{"compound": "gaseous Rh(OH)2⁺", "system": "singlet, cation of: dihydroxorhodium", "method": "ωB97M-V//ωB97X-D3(BJ)", "remark": "a ground state's spin is unsure", "singlet-to-triplet electronic energy change [eV]": 0.10, "electronic energy difference E(quintet) − E(singlet) [eV]": 0.48}
{"compound": "gas-phase dissociative electron attachment e⁻ + TiCl3(acac) → TiCl2(acac)⁻ + Cl", "system": "acac: acetylacetonato", "method": "r2SCAN-D4//ωB97X-D3(BJ)", "remark": "not checked against measurements; a ground state's spin is unsure", "thermodynamic threshold (T = 0 K) [eV]": 1.83}
{"compound": "bare Mo(110) surface", "system": "reaction Si(nPr)Cl3 → SiC3H7* + Cl* + Cl* + Cl* (in which further bonds part too; Si(nPr)Cl3 = trichloro(propyl)silane), surface cell area 1.12 nm², p = 10 Pa", "method": "transition-state theory on optB88-vdW//r2SCAN+rVV10", "remark": "r2SCAN+rVV10 missed its lab check on sticking probabilities; an upper limit; no saddle was found; other bonds change too", "log10 of the net rate per site in s⁻¹ at 150 °C, ignoring competing reactions": 4.3, "log10 of the net rate per site in s⁻¹ at 250 °C, ignoring competing reactions": 4.2, "log10 of the net rate per site in s⁻¹ at 350 °C, ignoring competing reactions": 4.2, "log10 of the net rate per site in s⁻¹ at 450 °C, ignoring competing reactions": 4.2}
{"compound": "B1 zirconium monocarbide", "system": "DFT-r2SCAN optimised crystal structure", "method": "hybrid DFT (HSE06)", "specific Sharvin conductance, (001) plane [×10¹⁵ S/m²]": 0.217, "specific Sharvin conductance, (110) plane [×10¹⁵ S/m²]": 0.229, "specific Sharvin conductance, (111) plane [×10¹⁵ S/m²]": 0.240}
{"compound": "bare W(110)", "system": "reaction ethanedithiol → S* + C2H4* + S* + H* + H* (in which further bonds part too; ethanedithiol = 1,2-ethanedithiol), 1.13 nm² cell", "method": "RPBE//r2SCAN+rVV10", "remark": "r2SCAN+rVV10 missed its lab check on barriers; other bonds change too; the saddle covers only part of the step; the saddle may be that of another motion", "ETS − EIS, with the adsorbed state as initial state (IS) [eV]": 0.31, "ΔETS (vs. separated reactants) [eV]": -1.06}
{"compound": "Nb4N3", "space_group": "I4/mmm, tetragonal", "system": "Ru diffusing interstitially", "method": "DFT (r2SCAN)", "net atomic charge of Ru from Bader analysis, lowest-energy state [e]": -1.23, "Ru magnetic moment in the lowest-energy configuration [μ_B]": 0.0, "defect relaxation volume in the ground state [Å3]": 16.0, "shortest Ru-Nb distance in the lowest-energy state [angstrom]": 2.30}
{"compound": "gas-phase reaction TeEt2 → TeHEt + C2H4", "method": "ωB97M(2)//PBE0-D3(BJ)", "remark": "not checked against measurements", "reaction enthalpy at 298 K [kJ mol⁻¹]": 100.8}
{"compound": "α-cristobalite SiO2(101) surface with 2.4 OSi(CH3)3 and 2.4 OH groups per nm²", "system": "Ga atom (bonded to 3 C, and to O of the surface) of intact adsorbed GaMe3, adsorbate coverage of 0.61 per nm²", "method": "r2SCAN ΔSCF on r2SCAN+rVV10 geometries", "remark": "its lab check passed, but had no case like this; one of several forms of this termination; its calibration, in a metal, may not carry over", "BE(Ga 2p3/2) relative to E_vac of the surface prior to adsorption (single-line experimental calibration) [eV]": 1121.30}
{"compound": "Rh(Me-amd) adsorbed on Si-terminated MnP-type RhSi(011) (axes b < a < c)", "system": "Me-amd: N,N'-dimethylacetamidinate", "method": "rev-vdW-DF2", "Bader charge on the adsorbate (net) [e]": -0.95, "adsorption-induced work function shift Δφ for a surface area of 1.58 nm² per adsorbate [eV]": -0.89, "highest harmonic vibrational frequency of the adsorbate [1/cm]": 3077}
{"compound": "free-standing (011) slab of polar orthorhombic (Pca21) HfO2 with 8 cation layers", "system": "c-axis polarization, 37 Å² cell, 3 H2O added to each surface, 1 H⁺ relocated from the positively poled to the negatively poled surface", "method": "r2SCAN+rVV10", "remark": "not checked against measurements", "average bond distance in metal layer 1 counting from the positively polarised surface [angstrom]": 2.106, "average bond distance in metal layer 2 counting from the positively polarised surface [angstrom]": 2.140, "average bond distance in metal layer 3 counting from the positively polarised surface [angstrom]": 2.130, "average bond distance in metal layer 4 counting from the positively polarised surface [angstrom]": 2.132, "average bond distance in metal layer 5 counting from the positively polarised surface [angstrom]": 2.131, "average bond distance in metal layer 6 counting from the positively polarised surface [angstrom]": 2.131}
{"compound": "gaseous AlH3(thf)", "system": "name: trihydrido(tetrahydrofuran)aluminium", "method": "CCSD(T)//ωB97X-D3(BJ)", "remark": "not checked against measurements; the ion is at best metastable", "VDE (fragmented anion, loosely held together) [eV]": 1.25}
{"compound": "La2Rh3Si5", "space_group": "Ibam", "system": "r2SCAN structure, axes c < a < b", "method": "PBEsol + Boltzmann transport with a constant mean free path", "remark": "the same calculation in r2SCAN missed its lab check", "ordinary low-field Hall coefficient RH for B ∥ a at 295 K (negative for electrons) [×10⁻¹⁰ m³/C]": -5.05, "ordinary RH (B ∥ b, B → 0, 295 K) [×10⁻¹⁰ m³/C]": -2.13, "low-field ordinary RH (295 K, H ∥ c) [×10⁻¹⁰ m³/C]": -4.02, "ordinary ⟨RH⟩ (295 K, B → 0, orientation average) [×10⁻¹⁰ m³/C]": -3.73}